DFT results

## a-InGaZnO4 (low density, 5.24 g/cc), O atom (bonded to 1 Ga and 3 Zn; to 1 Ga and 2 Zn without the defect; 2.58 Å from the defect) at an O vacancy holding two H (charge 0; as two H on metals; the missing O was bonded to 2 In and 2 Zn; nearest metals In at 1.9 Å, In at 2.2 Å, Zn at 2.3 Å, Zn at 2.3 Å and Ga at 3.4 Å)
r2SCAN results
remark: not checked against measurements; a learned potential made the glass; with the core hole its sign may differ
initial-state contribution to the O 1s binding energy shift from the average over O atoms in the defect-free film: 0.31 eV
O 1s binding energy shift without final-state effects, relative to the same atom in the absence of the defect: 0.34 eV